## amorphous SiO2 with 4.1 Si-CH3 per nm², surface Si atom (bonded to 3 O and C; 1.6 Å below the surface's top heavy atom; one of 4 alike)
PBEsol ΔSCF on r²SCAN+rVV10 geometries results
remark: its lab check passed, but had no case like this; one small patch, and a learned potential made the glass
core-level Si 2p3/2 binding energy (from the vacuum level, calibrated to one measured line): 107.24 eV
core-level Si 2p3/2 binding-energy shift (relative to the substrate's own line): -0.59 eV

## bare NiSi(010), in the setting Pnma, whose b is the shortest axis, surface Si atom (bonded to 4 Ni and Si, and to P of the adsorbate; 0.1 Å above the adsorbate-free surface's top heavy atom; one of 2 alike) beside reacted PCl3 (split into Cl2P (on Ni and Si) and Cl (on Si)), coverage 0.89 per nm²
RPBE ΔSCF on r²SCAN+rVV10 geometries results
remark: its lab check passed, but had no case like this; the thin slab distorts; the surface is metastable, as it has a lower form; other products may be lower
core-level Si 2p3/2 binding energy (from the Fermi level, calibrated to one measured line): 99.55 eV
core-level Si 2p3/2 binding-energy shift (relative to the substrate's own line): -0.13 eV

## a-Al2O3 functionalized with OH at 7.2 groups/nm², Si atom (in Cl2Si; bonded to 2 Cl, and to O and Al of the surface) of reacted SiCl2 (turned into Cl2HOSi (with OH from the slab, on Al)), coverage 0.90 per nm²
PBEsol ΔSCF on r²SCAN+rVV10 geometries results
remark: its lab check passed, but had no case like this; one small patch, and a learned potential made the glass; the surface is metastable, as it has a lower form; other products may be lower
core-level Si 2p3/2 binding energy (from the vacuum level of the adsorbate-free surface, calibrated to one measured line): 106.55 eV

## clean (100) surface of silicon with p(2×2) ordering of buckled dimers, surface Si atom (bonded to 3 Si, and to C of the adsorbate; 0.3 Å below the adsorbate-free surface's top heavy atom) beside reacted AlHMe2 (split into CH4Al (on Si) and CH3 (on Si)), coverage 0.85 per nm²
HSE06 ΔSCF on r²SCAN+rVV10 geometries results
remark: its lab check passed, but had no case like this; other products may be lower
core-level Si 2p3/2 binding energy (from the vacuum level of the adsorbate-free surface, calibrated to one measured line): 104.19 eV
core-level Si 2p3/2 binding-energy shift (relative to the substrate's own line): -0.10 eV

## Ru(0001)-(2×2) with 0.25 ML of O in hcp sites, Si atom (bonded to 3 H and N; Si-N 1.74 Å; one of 2 alike) of intact adsorbed trisilylamine, coverage 0.99 per nm²
PBEsol ΔSCF on r²SCAN+rVV10 geometries results
remark: its lab check passed, but had no case like this; at best metastable, as a reacted form is lower
core-level Si 2p3/2 binding energy (from the Fermi level, calibrated to one measured line): 101.00 eV

## CoSi2(111) (bare, Si-Co-Si termination), surface Si atom (bonded to 3 Co and 3 Si, and to O and C of the adsorbate; 0.2 Å below the adsorbate-free surface's top heavy atom) beside reacted Co2(CO)8 (split into 2 × C4CoO4 (on Co and Si)), coverage 0.91 per nm²
RPBE ΔSCF on r²SCAN+rVV10 geometries results
remark: its lab check passed, but had no case like this; other products may be lower
core-level Si 2p3/2 binding energy (from the Fermi level, calibrated to one measured line): 100.16 eV
core-level Si 2p3/2 binding-energy shift (relative to the substrate's own line): 0.66 eV

## bare W(110), Si atom (in SiH; bonded to H, and to 4 W of the surface) of reacted SiH2Cl2 (split into SiH2 (on W) and 2 × Cl (on W)), coverage 0.88 per nm²
PBEsol ΔSCF on r²SCAN+rVV10 geometries results
remark: its lab check passed, but had no case like this; other products may be lower
core-level Si 2p3/2 binding energy (from the Fermi level, calibrated to one measured line): 99.51 eV

## bare (001) surface of C54-TiSi2, Si atom (bonded to 3 H, and to Ti of the surface) of intact adsorbed SiH4, coverage 0.64 per nm²
RPBE ΔSCF on r²SCAN+rVV10 geometries results
remark: its lab check passed, but had no case like this; the thin slab distorts; the surface is metastable, as it has a lower form
core-level Si 2p3/2 binding energy (from the Fermi level, calibrated to one measured line): 99.94 eV
core-level Si 2p3/2 binding-energy shift (relative to the substrate's own line): 0.87 eV

## AlN(0001), with NH2 on three in four of the top Al atoms and NH3 on the rest, Si atom (in Cl3Si; bonded to 3 Cl, and to N of the surface) of reacted SiCl4 (split into Cl3H2NSi (with NH2 from the slab, with no bond to the surface) and Cl (on Al)), coverage 1.00 per nm²
HSE06 ΔSCF on r²SCAN+rVV10 geometries results
remark: its lab check passed, but had no case like this; the slab has an unscreened polarization field; the slab's own field lowers the top's lines by roughly 0.55 eV against the substrate's; other products may be lower
core-level Si 2p3/2 binding energy (from the vacuum level of the adsorbate-free surface, calibrated to one measured line): 107.76 eV

## amorphous Si3N4 with 4.3 NH2 and 4.3 NH per nm², surface Si atom (bonded to 4 N, and to F of the adsorbate; 1.7 Å below the adsorbate-free surface's top heavy atom) beside intact adsorbed WF6, coverage 0.86 per nm²
PBEsol ΔSCF on r²SCAN+rVV10 geometries results
remark: its lab check passed, but had no case like this; one small patch, and a learned potential made the glass; the surface is metastable, as it has a lower form; partly dissociated, with a bond stretched by over 18%
core-level Si 2p3/2 binding energy (from the vacuum level of the adsorbate-free surface, calibrated to one measured line): 105.62 eV
core-level Si 2p3/2 binding-energy shift (relative to the substrate's own line): 0.51 eV

## gaseous dibromosilane (SiH2Br2), Si atom (bonded to 2 H and 2 Br), isolated molecule
RPBE ΔSCF on r²SCAN+rVV10 geometries results
core-level Si 2p3/2 binding energy (from the vacuum level, calibrated to one measured line): 108.35 eV
core-level Si 2p3/2 binding-energy shift (relative to Si bonded to 4 H in gaseous SiH4): 1.25 eV